Simulation summary

YZr2Cu4Ge4 [Immm, no. 71]
functional: r2SCAN
⟨q_Bader⟩(Y): 1.62 e
⟨q_Bader⟩(Zr): 1.53 e
⟨q_Bader⟩(Cu): -0.24 e
⟨q_Bader⟩(Ge): -0.93 e

C4H7O3N [Pc, no. 7]
functional: r2SCAN+rVV10
⟨q_Bader⟩(C): 0.81 e
⟨q_Bader⟩(H): 0.27 e
⟨q_Bader⟩(O): -1.26 e
⟨q_Bader⟩(N): -1.36 e

Tl2AgScF6 [I4/m]
functional: HSE06
calculated bandgap energy: 4.40 eV

Mn3Pd12Cu [P4/mmm, no. 123]
functional: r2SCAN
⟨q_Bader⟩(Mn): 0.98 e
⟨q_Bader⟩(Pd): -0.27 e
⟨q_Bader⟩(Cu): 0.31 e

KEuIrH6 [F-43m, no. 216]
functional: r2SCAN
europium site moment: 6.83 μB

Rb3LiPu2O6 [C2/m, no. 12]
functional: r2SCAN+U
net spin moment: 0.67 Bohr magnetons per atom

AcIrAsO [P4/nmm]
functional: r2SCAN
unscreened free-carrier plasma energy ħω_p: 3.14 eV
minimum Drude plasma frequency over polarization directions: 0.76 eV
first (lowest) plasmon energy: 14.68 eV
onset of interband transitions: 0.33 eV
solar energy absorption of an opaque layer: 66 %
luminous transmittance of a 10 nm thick film: 48 %

NbIr3Al2 [P4/mmm, no. 123]
functional: r2SCAN
Drude plasma frequency: 6.12 eV
Fermi-surface rms average of v_F: 8.62 ×10⁵ m/s
figure of merit ρ_0λ: 11.8 ×10⁻¹⁶ Ω m²
lowest plasma frequency ω_p: 5.94 eV
Drude plasma energy (maximum over directions): 6.20 eV
resistivity–mean free path product along the best axis: 10.9 ×10⁻¹⁶ Ω m²

Pd6In2Sb [P-62m]
functional: r2SCAN
C11: 205 GPa
C12: 136 GPa
C13: 121 GPa
C33: 124 GPa
C44: 46.2 GPa

Li2AgP4O12 [P-1, no. 2]
functional: r2SCAN
electron effective mass at 19° from [101]: 45 mₑ

dititanium nitride [P-3m1, no. 164]
functional: r2SCAN
volume-normalized absorption cross section of a small nanosphere in water (400–700 nm): 16 μm²/μm³
volume-normalized absorption cross section of a small nanosphere in water (700–1350 nm): 5.3 μm²/μm³

Cs4Pu3O10 [Amm2, no. 38]
functional: r2SCAN
electron effective mass m*: 7.80 mₑ

Tb2Al [Pnma, no. 62]
functional: r2SCAN
unscreened free-carrier plasma energy ħω_p: 2.40 eV
minimum Drude plasma frequency over polarization directions: 2.08 eV
first (lowest) plasmon energy: 12.91 eV
−Re(ε)/Im(ε) at a wavelength of 633 nm: 0.00
solar energy absorption of an opaque layer: 44 %
luminous transmittance of a 10 nm thick film: 25 %

Sr2ScCrO6 [C2/m, no. 12]
functional: r2SCAN+U
volume magnetization μ_0M: 0.097 T

CoAsTe [Pbca]
functional: r2SCAN
electron effective mass m_e* along the b direction: 0.70 mₑ
electron effective mass m_e* along the a direction: 1.4 mₑ
electron effective mass along c: 2.2 mₑ

PdAu2O4 [P4/ncc, no. 130]
functional: r2SCAN
⟨q_Bader⟩(Pd): 1.03 e
⟨q_Bader⟩(Au): 1.19 e
⟨q_Bader⟩(O): -0.85 e

LaAu4Al [Cmmm, no. 65]
functional: r2SCAN
V_zz at the La nucleus: 11.5 ×10²¹ V/m²
η of the EFG at La: 0.13
absolute value of the nuclear quadrupole coupling constant of lanthanum: 57.5 MHz
maximum lanthanum nuclear quadrupole resonance (NQR) frequency: 12.3 MHz
V_zz at the Al nucleus: 0.57 ×10²¹ V/m²
η of the EFG at Al: 0.93

Ru2Ir3Zn [P4/mmm, no. 123]
functional: r2SCAN
imaginary part of the dielectric constant due to interband transitions at 3 eV: 22
imaginary part of the dielectric constant due to interband transitions at 5 eV: 6.6

Ca3Cu4Zn2 [C2/m, no. 12]
functional: r2SCAN
hyperbolic window width: 0.00 eV
average imaginary part of the interband relative permittivity (800–2500 nm): 31

CaMg2Cu [Cmcm, no. 63]
functional: r2SCAN
remark: metallic, and in good metals electrons carry most of the heat
ratio of bulk modulus to shear modulus: 1.93
longitudinal sound velocity: 4.98 km s⁻¹
transverse acoustic velocity: 2.76 km s⁻¹
average acoustic velocity: 3.07 km s⁻¹
Debye temperature (Θ_D): 322 K
lower limit of lattice thermal conductivity: 0.72 W/(m·K)

Co2Si3 [P-4c2, no. 116]
functional: r2SCAN
volume per atom: 11.9 Å³/atom

Bi6NbO12 [R-3, no. 148]
functional: r2SCAN
density of states at the Fermi level with spin-orbit coupling: 0.49 per eV per atom

2H-strontium cobaltite
functional: r2SCAN+U
effective mass of holes in the a–b plane: 2.8 mₑ
m_h* along c: 4.0 mₑ

CoIrPt [I4mm, no. 107]
functional: r2SCAN
real part of the dielectric constant at a wavelength of 633 nm: -21
ε″(633 nm): 32